Compound & Symmetry & Theory & Result & experiment \\
\hline
CsCl-type magnesium oxide & - & r²SCAN & crystal density 3.71 g/cm3; decomposition energy ΔE$_d$ (compound minus competing phases) 810 meV atom⁻¹; energy of cohesion 4.44 eV/atom & MgO (Fm-3m): cohesive energy 5.39 eV per atom; MgO (periclase, Fm-3m): density 3.6 g/cm³ (298 K) \\
Ba2Sr3Pd & Cmcm & r²SCAN & crystal density 3.68 g/cm3; decomposition energy ΔE$_d$ (compound minus competing phases) 40 meV atom⁻¹; energy of cohesion 2.47 eV/atom; N(E$_F$) 0.62 per eV per atom & - \\
FeCa$_2$O$_4$ & Cmce, orthorhombic & r²SCAN & crystal density 4.04 g/cm3; decomposition energy ΔE$_d$ (compound minus competing phases) -5 meV atom⁻¹; energy of cohesion 5.44 eV/atom; N(E$_F$) 0.12 per eV per atom & - \\
Zr$_2$Hf$_2$O & C2/m, monoclinic & r²SCAN & crystal density 9.87 g/cm3; decomposition energy ΔE$_d$ (compound minus competing phases) 29 meV atom⁻¹; energy of cohesion 6.60 eV/atom; N(E$_F$) 0.43 per eV per atom & - \\
FeErSi & P4/nmm, tetragonal & r²SCAN & crystal density 7.81 g/cm3; decomposition energy ΔE$_d$ (compound minus competing phases) 33 meV atom⁻¹; N(E$_F$) 0.33 per eV per atom & - \\
cubic barium titanate & Pm$\bar{3}$m, cubic & r²SCAN & crystal density 6.08 g/cm3; decomposition energy ΔE$_d$ (compound minus competing phases) 9 meV atom⁻¹; energy of cohesion 6.45 eV/atom & density 6 g/cm³ (cubic perovskite) \\
Ag$_2$SrSe$_2$ & P$\bar{3}$m1, trigonal & r2SCAN+rVV10 & crystal density 6.28 g/cm3; decomposition energy ΔE$_d$ (compound minus competing phases) 12 meV atom⁻¹; energy of cohesion 3.74 eV/atom & - \\
Cu2BeSiTe4 & I-42m & r²SCAN & crystal density 5.58 g/cm3; decomposition energy ΔE$_d$ (compound minus competing phases) 35 meV atom⁻¹; energy of cohesion 3.35 eV/atom & - \\
RbSrCO$_3$F & P$\bar{6}$m2, hexagonal & rev-vdW-DF2 & crystal density 3.59 g/cm3; decomposition energy ΔE$_d$ (compound minus competing phases) -9 meV atom⁻¹ & - \\
VLaN$_3$ & P1, triclinic & r²SCAN & crystal density 5.98 g/cm3; decomposition energy ΔE$_d$ (compound minus competing phases) 52 meV atom⁻¹; energy of cohesion 5.85 eV/atom & - \\
Ni3Pb2S2 & R-3m & r²SCAN & crystal density 8.69 g/cm3; decomposition energy ΔE$_d$ (compound minus competing phases) 7 meV atom⁻¹; N(E$_F$) 0.46 per eV per atom & density 8.86 g/cm³ (shandite, calculated from lattice constants, X-ray) \\
Al$_3$GaAs$_4$ & P$\bar{4}$3m, cubic & r2SCAN+rVV10 & crystal density 4.13 g/cm3; decomposition energy ΔE$_d$ (compound minus competing phases) 3 meV atom⁻¹; energy of cohesion 3.88 eV/atom & - \\